Calculated properties

[r²SCAN molecular dynamics] Cl-modified Si(100) (13.5 Cl nm⁻² added to the bare p(2×2) buckled-dimer reconstruction), one impact of a neutral 25 eV Ar atom, incident along the normal, on a line that passes 1.76 Å from Cl 2.7 Å below the top and 1.50 Å from Si 7.7 Å below the top, slab at 0 K, depths below the host's highest atom, negative above it (remark: one trajectory, not a mean): kinetic energy of the slab (at 38.3 fs) = 1.46 eV, kinetic energy of the slab (at 44.9 fs) = 1.98 eV, kinetic energy of the slab (at 108.5 fs) = 6.14 eV, kinetic energy of the slab (at 257.7 fs) = 9.16 eV, kinetic energy of the slab (at 452.7 fs) = 6.46 eV, kinetic energy of the slab (at 725.7 fs) = 4.59 eV
[r2SCAN] an O vacancy near the interface of amorphous Al2O3 on β-Ga2O3(-201), 1.1 Å into the amorphous Al2O3 from interface 1, at a site bonded to 3 Al, Fermi level at the VBM of β-Ga2O3, against O2 molecules (remark: one site in one model; not converged with the cell's size; a lower structure may be missing; not checked against measurements): formation energy (charge +2) = 1.48 eV
[PBEsol] Ir (space group Fm-3m), randomly placed V atoms on Ir sites, 2.9 per 100 lattice sites: shortest distance from V to the nearest V = 2.80 Å, shortest distance from V to the nearest Ir = 2.62 Å, shortest distance from Ir to the nearest Ir = 2.63 Å
[r²SCAN+rVV10//rev-vdW-DF2] reaction Al(Me-amd)Cl* → AlCl* + Me-amd* on Al/Cu-terminated θ-CuAl2(101), Me-amd: N,N'-dimethylacetamidinate (remark: this method puts whole depositions too far uphill): reaction energy (each species adsorbed separately) = 0.45 eV
[rev-vdW-DF2] the reaction I2* → 2 I* on Co/Si-terminated CoSi2(110) (remark: this method missed its lab check; no saddle, as the path falls straight to the products; a reactant or product has no intact minimum): energy of the proposed path's top relative to the gas-phase reactant = -1.23 eV
[LAK on r²SCAN geometries] amorphous In-Ga-Zn oxide (In:Ga:Zn = 1:2:1), Ga atom (neighbours O at 1.84, 1.90 and 1.96 Å; nearest metal Zn at 3.18 Å; 1.79 Å from the defect) with the most spin in its sphere at an O vacancy holding one H (charge 0; as H on metal; the missing O was bonded to 1 In, 1 Ga and 1 Zn; nearest metals Ga at 1.8 Å, Zn at 2.2 Å, In at 2.5 Å, Zn at 3.2 Å and Ga at 3.2 Å) (remark: a learned potential made the glass; this form is never the stable one in HSE06): net s spin on the atom (in its PAW sphere) = 0.148 electrons, net p spin on the atom (in its PAW sphere) = 0.093 electrons, net d spin on the atom (in its PAW sphere) = 0.002 electrons
[PBE0-D3(BJ) on r²SCAN+rVV10 geometries] amorphous GeS2, reaction Ge-S + H2S → Ge-SH + H-S of one molecule with one Ge-S bond, at one 2.26 Å bond picked as typical, with the attacked Ge bonded to 4 S, and the leaving S to 2 Ge at an angle of 82° to the bond (remark: barely checked against measurements; a learned potential made the glass; probably about 0.2 eV too low, to judge by coupled cluster on molecules): transition-state energy (relative to the free gas and the empty glass) = 1.14 eV, activation barrier (from the molecule's lowest state beside the bond) = 0.48 eV
[r²SCAN+rVV10] bilayer of α-In2Se3-type Al2Te3 (fourfold side down) with its upper layer shifted 7/12 of the cell's long diagonal from AbBcA AbBcA stacking, sites lettered from the bottom, anions in capitals, AbBcA BcCaB is at 1/3 (remark: not checked against measurements; rough, as the gap is nearly or fully closed): energy relative to AbBcA BcCaB stacking = 13.11 meV per unit cell, interlayer spacing between the facing atomic planes = 3.652 Å, electrostatic potential step (vacuum above minus below) = -2514.7 mV
[r2SCAN] amorphous InGaZnO_x (In/Ga/Zn molar ratio 2/1/2), O atom (neighbours Ga at 1.87 Å (which has 4 O), In at 2.08 Å (5 O), In at 2.19 Å (6 O); 3.76 Å from the defect) at an O vacancy (charge 0; the missing O was bonded to 2 In, 1 Ga and 1 Zn; nearest metals Zn at 1.5 Å, Ga at 1.6 Å, In at 2.7 Å, In at 2.7 Å and Zn at 3.2 Å) (remark: not checked against measurements; a learned potential made the glass; with the core hole its sign may differ): initial-state O 1s binding-energy shift (relative to its element's mean in the defect-free film) = 0.07 eV, initial-state O 1s binding-energy shift (relative to the same atom without the defect) = -0.41 eV
[HSE06] wurtzite aluminum nitride (space group P63mc), C-S pair (C_{N}–S_{N}), charge +1, spin 1/2, about Cs symmetry, nucleus: Al with 3 N at 1.85 to 1.86 Å and 1 S at 2.21 Å, 3.15 Å from the atom with the most spin (remark: the isotropic part lacks core polarization): principal ²⁷Al hyperfine value (smallest in size) = 5.40 MHz, principal ²⁷Al hyperfine value (middle in size) = 5.64 MHz, principal ²⁷Al hyperfine value (largest in size) = 7.26 MHz
[r2SCAN] an O vacancy with added H near the interface of orthorhombic Hf0.5Zr0.5O2(100) on amorphous SiO2, 5.7 Å into the amorphous SiO2 from interface 1 (remark: one site in one model; includes a wider rearrangement of the stack; the passivant doesn't stay bonded at the defect; not checked against measurements): binding energy (positive if bound) relative to interstitial H 2.8 Å into the amorphous SiO2 (Fermi level at the VBM of orthorhombic Hf0.5Zr0.5O2) = -1.14 eV
[DD-PBE0 on HSE06 geometries] baddeleyite (zirconia), S replacing O, charge +1, spin 1/2, on the O site with 3 Zr at a mean 2.09 Å, about C1 symmetry, nucleus: Zr with 6 O at 2.06 to 2.27 Å and 1 S at 2.45 Å, 2.45 Å from the atom with the most spin (remark: this charge is never the stable one; the sign means little, as η is near 1): quadrupole coupling eQVzz/h of ⁹¹Zr = 34.9 MHz
[harmonic transition-state theory on rev-vdW-DF2] reaction Ti(N(CH3)2)2Cl2* → Ti(N(CH3)2)2Cl* + Cl* on Si-terminated C54-TiSi2(111) precovered with 17.6 Ti per nm², 1.36 nm² cell (remark: this method missed its lab check on clean surfaces' barriers; the program warned about an electronic state; may be too fast, as any rise to the separated fragments isn't counted): log10 of the reaction probability per collision from the gas (300 °C) = 0.0
[rev-vdW-DF2] Si2Cl6 adsorbed on Ni/Si-terminated NiSi(111) precovered with 7.8 Ni per nm², 1.16 nm² cell (remark: this method missed its lab check on clean surfaces; an adsorbed state may be short-lived; it binds differently on the clean surface): change in adsorption energy from the clean surface (positive if weaker) = -0.58 eV
[DD-PBE0 on HSE06 geometries] alpha-gallium nitride, Mg-P pair (Mg_{Ga}–P_{N}), charge 0, spin 1/2, about C3v symmetry, nucleus: Ga with 3 N at 1.92 to 1.95 Å and 1 P at 2.23 Å, 2.23 Å from the atom with the most spin, mean of 3 alike (remark: the sign means little, as η is near 1): quadrupole coupling eQVzz/h of ⁶⁹Ga = 11.2 MHz
[ωB97X-D3(BJ)] gas-phase ligand-exchange TS for BBr3 + SiCl4 → BBr2Cl + SiBrCl3, singlet path: magnitude of the imaginary frequency = 79 cm-1, total Hirshfeld charge on the first reactant's atoms = -0.09 e
[r2SCAN] Re at the coincidence interface of Cu(111) with Si-terminated 3C-SiC(111), one solute atom per 0.72 nm², matched at 13:9 surface cells, rotated by 13.9°, SiC strained by -1.4% and -1.4% (remark: not checked against measurements; an idealized interface, with no sites tried inside the SiC; the conductor would break within itself first): free-surface segregation energy from a substitutional site in bulk Cu (negative if bound) (solute on the Cu fracture surface) = 0.00 eV
[HISS] H interstitial near the Si(111) interface with Si3N4, 0.9 Å into the amorphous Si3N4 from interface 1, bonded to 1 N at charge +1, bonded to 1 N at charge -1, Fermi level at the VBM of Si, against H2 molecules (remark: one site in one model; the H stays a proton, with its electrons on the stack's own atoms; not checked against measurements): formation energy (charge 0) = 0.68 eV, formation energy (charge -1) = 1.93 eV
[rev-vdW-DF2] bare tetragonal SrTiO3(001), SrO-ended, ordered monolayer of the sulfonic acid C6H6O3S (R-SO3H → RSO3* + H*, R = phenyl, H* on a surface anion), 4.95 molecules per nm², 3 per cell (remark: not checked against measurements; includes a rearrangement of the surface): reaction energy per molecule (from the uncoated surface and the gas, negative if favourable) = -2.66 eV, reaction energy per area (from the uncoated surface and the gas, negative if favourable) = -13.2 eV/nm²
[rev-vdW-DF2] dissociation of adsorbed MoI4 into adsorbed MoI3 and I on C2H5-precovered Mo(110) (3.6 C2H5 per nm²), 1.12 nm² cell (remark: this method missed its lab check on clean surfaces' barriers; the barrier may be too high, as the path starts above the reactants' lowest state; the saddle has no imaginary mode on a rigid slab; the layer rearranges into a higher form than its reference, and a lower one may exist): energy of the transition state relative to the gas-phase reactant = -4.93 eV
[rev-vdW-DF2//r²SCAN+rVV10] SiO2(101) surface (α-cristobalite) bearing 4.9 OH/nm² as single silanols, reaction O-Sb(OEt)2* + Se(SiMe3)2 → O-Sb(OEt)(Se(SiMe3))* + SiMe3(OEt) (ligand swap with a co-reactant; following O-H* + Sb(OEt)3 → O-Sb(OEt)2* + EtOH; the grafted Sb is bonded to one O of the surface), 1.63 nm² cell (remark: not checked against measurements): activation barrier (from the adsorbed state) = 0.91 eV, transition-state energy (relative to the separated reactants) = 0.21 eV, reverse barrier (from the adsorbed products) = 0.75 eV
[r²SCAN+rVV10//rev-vdW-DF2] Al(C2H5)Cl2 adsorbate on NiAl(100), Al-terminated (remark: the same calculation in rev-vdW-DF2 missed its lab check on binding energies): harmonic free energy of adsorption at 10 Pa (200 °C) = -1.43 eV, harmonic free energy of adsorption at 10 Pa (300 °C) = -1.16 eV, harmonic free energy of adsorption at 10 Pa (400 °C) = -0.90 eV
[HSE06-D3(BJ) on r²SCAN+rVV10 geometries] one Ne atom on free-standing graphene with a divacancy whose 4 rim atoms each carry one H (remark: r2SCAN+rVV10 missed its lab check on the few such cases measured; partly strain, at r2SCAN+rVV10's lattice constant): energy relative to the free gas (at the transition state for passing through) = 3.51 eV, barrier to pass through the sheet from its physisorption well = 3.54 eV
[PBEsol ΔSCF on r²SCAN+rVV10 geometries] bare β-Si3N4(0001), surface N atom (bonded to 2 Si, and to Al of the adsorbate; 0.4 Å below the adsorbate-free surface's top heavy atom; one of 3 alike) beside reacted AlEt3 (split into Al (on N) and 3 × C2H5 (on Si)), coverage 0.67 per nm² (remark: its lab check passed, but had no case like this; the surface is metastable, as it has a lower form; other products may be lower): core-level N 1s binding energy (from the vacuum level of the adsorbate-free surface, calibrated to one measured line) = 402.60 eV, core-level N 1s binding-energy shift (relative to the substrate's own line) = -0.21 eV
[HSE06] theta-alumina (space group C2/m), S interstitial, in the lowest form on its migration path (remark: not checked against measurements): lowest principal value of the elastic dipole (positive if it expands the crystal) (charge -2, Fermi level at the valence band top) = 2.9 eV, middle principal value of the elastic dipole (positive if it expands the crystal) (charge -2, Fermi level at the valence band top) = 30.5 eV, highest principal value of the elastic dipole (positive if it expands the crystal) (charge -2, Fermi level at the valence band top) = 44.5 eV
[optB88-vdW//rev-vdW-DF2] elementary step SiCl2OCH(CH3)2* → SiClOCH(CH3)2* + Cl* at the Si/Ti-terminated (0001) surface of Ti5Si3 (remark: the same calculation in rev-vdW-DF2 missed its lab check; the program warned about an electronic state; further bonds break past the saddle): activation barrier from the adsorbed reactant = 0.87 eV
[ωB97M-V/SMD//B3LYP-D4] the aqueous cleavage of the Ge-Si bond of GeH(SiH3)(OH)-SiH3 (a cluster model of SiGe) by HF2⁻ with NH4⁺, 3 further explicit waters, etchant at 1 mol/L, its parts already together, direct path with no adduct (remark: this method missed its lab check): electronic energy of the reactant complex relative to the separated reactants = -31.8 kJ/mol, electronic energy of the transition state relative to the separated reactants (Ge-F forms, Ge-Si breaks and 2 H transfers) = 102.1 kJ/mol, electronic energy of the product complex relative to the separated reactants = -71.2 kJ/mol
[HSE06 ΔSCF on r²SCAN+rVV10 geometries] hydroxylated hexagonal La2O3(0001) surface at a coverage of 10.0 OH nm⁻², Zr atom (in Cl3Zr; bonded to 3 Cl, and to 3 O of the surface) of the adsorbed product of the step O-H* + ZrCl4 → O-ZrCl3* + HCl, coverage 0.83 per nm² (remark: not checked against measurements; one of several forms of this termination; the surface is metastable, as it has a lower form; the product may have lower forms; a little less sure, as it converged slowly; less sure for a transition metal in a compound): core-level Zr 3d5/2 binding-energy shift (relative to Zr bonded to 4 Cl in gaseous ZrCl4) = -3.82 eV
[transition-state theory with Eckart tunneling on CCSD(T)//ωB97X-D3(BJ)] gas-phase ligand-exchange reaction SnHCl3 + BH3 → SnH2Cl2 + BH2Cl (remark: not checked against measurements; overstated, as the saddle lies below the reactants; its basis overbinds saddles with such heavy atoms, so the barrier is probably too low): log10 of the rate constant in cm³ molecule⁻¹ s⁻¹ (100 °C, high-pressure limit) = -14.4, log10 of the rate constant in cm³ molecule⁻¹ s⁻¹ (200 °C, high-pressure limit) = -14.2, log10 of the rate constant in cm³ molecule⁻¹ s⁻¹ (300 °C, high-pressure limit) = -14.0, log10 of the rate constant in cm³ molecule⁻¹ s⁻¹ (400 °C, high-pressure limit) = -13.8
[r²SCAN+rVV10 with HSE06 band edges] zinc-blende indium antimonide (space group F-43m), Mn replacing In (remark: a further charge may be stable; this method missed its lab check): highest stable charge = 0.00 e, lowest stable charge = -1 e
[r2SCAN] polar orthorhombic (Pca21) HfO2 with Pr on 18.8% of the cation sites and compensating vacancies on 4.69% of the O sites, stress-free, one quasi-random Hf26Pr6O61 cell (remark: the polar phase is strongly distorted): mean static permittivity (at fixed strain) = 24.0, static permittivity along the long axis a (at fixed strain) = 22.5, static permittivity along b (at fixed strain) = 24.7, static permittivity along the polar axis c (at fixed strain) = 24.7
[RPBE//rev-vdW-DF2] adsorbed Al(acac)I2 on the aluminum-terminated (10-11) face of Ni2Al3, acac: acetylacetonate (remark: the same calculation in rev-vdW-DF2 missed its lab check; some starts fell apart, so it may be short-lived): adsorption energy (negative if bound) = -0.91 eV, formation energy (against Al(s), CH4(g), H2O(g), HI(g) and H2(g)) = 1.61 eV